Calculated properties

Compound, System, Functional, Remark, Result
H-passivated Si(001)-(2×1) with −3.0% biaxial in-plane strain, "reaction Si2H6(g) + H* → SiH3* + SiH4(g) (exchange with a surface group; the molecule's Si atom gives one of its own H atoms to the leaving group, and takes the surface's) at a surface Si atom, slab model with a 2.22 nm² lateral cell", RPBE//r2SCAN+rVV10, not checked against measurements, "reactant adsorption energy (negative if bound) 0.43 eV; reaction energy after desorption of the gaseous product, relative to the separated reactants -0.06 eV; pre-desorption reaction energy, from separated reactants to adsorbed products 0.03 eV; desorption energy E_des (gaseous product) -0.09 eV"
bare Ru(0001) surface, "N atom (in C8H24N4Ta; bonded to 2 C and Ta, and to Ru of the surface; N-C 1.46 to 1.47 Å, N-Ta 2.08 Å, N-surface Ru 2.25 Å) of reacted Ta(NMe2)5 (split into C8H24N4Ta (on Ru) and C2H6N (on Ru)), adsorption density 0.99 nm⁻²", r2SCAN+rVV10, other products may be lower, "height along the surface normal, measured from the adsorbate-free slab's topmost heavy atom 2.4 angstrom"
gas-phase dissociation WCl5(OiPr)⁻ → WCl4(OiPr)⁻ + Cl, -, ωB97M-V//ωB97X-D3(BJ), not checked against measurements; far from the other functionals, dissociation energy D_0 3.12 eV
polar orthorhombic (Pca21) ZrO2 with Lu on 6.25% of the cation sites and compensating vacancies on 1.56% of the O sites, "(111) film at -2% biaxial strain, one quasi-random Zr30Lu2O63 cell", GGA-PBEsol, not checked against measurements, unit-cell edge length a 5.212 angstrom; b-axis length 5.026 angstrom; c 5.073 angstrom
non-crystalline Si3N4 functionalized with NH2 at 4.3 groups/nm² and NH at 4.3 groups/nm², "C atom (bonded to 3 H and C) of intact adsorbed butanal, adsorption density 0.86 nm⁻²", PBEsol ΔSCF on r2SCAN+rVV10 geometries, "its lab check passed, but had no case like this; one small patch, and a learned potential made the glass; the surface is metastable, as it has a lower form; at best metastable, as a reacted form is lower", "C 1s binding energy (referenced to the vacuum level of the adsorbate-free surface, calibrated to one measured line) 289.67 eV"
amorphous Ta2O5 with 4.7 OH per nm², "reaction O-H* + MoCl5 → O-MoCl4* + HCl at a full inhibitor layer of butanethiol (bound by BuSH + OH* → C4H9S* + H2O; 3.1 per nm²), 1.27 nm² cell, gas at 10 Pa", transition-state theory on optB88-vdW//r2SCAN+rVV10, "not checked against measurements; from a constrained structure, not a true saddle; one patch of a glass that a learned potential made; the reference layer relaxed to a lower form; the slab has a lower form; with estimated vibrations", log10[k(400 °C)/s⁻¹] for the adsorbed precursor state reacting 3.3
single rhenium adatom on suspended monolayer TaS2 (1H polytype) without defects, -, r2SCAN+rVV10 on rev-vdW-DF2 geometries, "not checked against measurements; noisy, as this method makes the sheet falsely magnetic", cross-layer diffusion barrier starting at the landing site 2.98 eV
4H-SiC, "As at the Si position, at the 2a Wyckoff position, CN = 4 (C), d_avg = 1.88 Å, growth conditions most favourable for incorporation, Δμ(As) = 0 eV, Δμ(Si) = -0.59 eV, zero = pure element", r2SCAN with HSE06 band edges + a hydrogenic model with r2SCAN's band mass, not checked against measurements, defect formation energy at the valence band maximum (q = 0) 3.24 eV